Relaxed structures from a DFT study of a free-standing (101) film of 3 cation layers cut from tetragonal (P42/nmc) ZrO2; indexed on a 3.6 × 3.6 × 5.2 Å cell, with 4 H2O taken up on each face per 45 Å² cell

They can include metastable forms, forms that only their symmetry keeps from distorting, and reference structures, such as a clean host or a free molecule. Many lattices were held, and may come from another functional. Learned potentials proposed many of the starting structures, and made any amorphous part.

A film (16 H, 32 O and 12 Zr atoms), relaxed in r2SCAN+rVV10:
60
Lattice="7.1895 0 0 3.5947 6.3247 0 0 0 27.5" pbc="T T F"
H 5.342 1.094 7.021
H 6.463 2.859 7.645
H 4.128 3.763 7.574
O 5.251 1.797 7.67
H 8.033 2.883 7.693
H 2.842 1.141 7.785
O 3.236 4.064 7.809
H 2.77 3.171 7.888
O 7.252 3.446 7.862
H 0.218 0.231 8.065
O 2.145 1.708 8.135
H 8.015 5.56 8.07
O 7.706 5.949 8.897
O 7.179 0.235 9
O 5.161 3.541 9.519
Zr 5.283 1.37 9.769
O 8.972 3.6 10.081
Zr 6.948 4.331 10.091
Zr 3.504 4.649 10.122
Zr 1.606 1.478 10.187
O 6.933 2.253 10.716
O 5.409 5.813 10.738
O 3.601 1.652 10.793
O 9.433 6.076 11.105
O 4.031 4.106 12.036
O 7.171 4.538 12.093
O 1.578 1.536 12.373
Zr 5.327 5.62 12.944
O 5.387 1.673 12.997
Zr 3.399 2.407 13.001
Zr 8.839 5.842 13.097
Zr 7.136 2.659 13.169
O 3.393 0.313 13.695
O 9.022 3.842 13.677
O 3.593 6.123 13.83
O 5.847 4.038 14.214
O 7.765 2.1 15.026
O 3.567 2.58 15.027
O 8.736 5.831 15.37
Zr 8.958 3.71 15.854
Zr 7.023 0.389 16.031
Zr 3.607 0.789 16.02
O 5.496 6.055 15.984
Zr 5.361 3.817 16.229
O 5.496 1.76 16.559
O 3.467 4.666 16.556
O 7.269 4.046 16.911
O 2.468 2.242 17.282
H 1.767 1.782 17.793
H 7.456 5.302 17.93
O 7.546 0.688 18.078
O 7.401 6.289 18.099
H 3.882 3.472 18.421
H 4.47 6.267 18.405
O 4.824 3.693 18.526
H 4.489 0.315 18.717
H 6.46 1.074 18.997
H 5.215 2.893 18.957
O 5.623 1.325 19.555
H 5.855 1.203 20.479
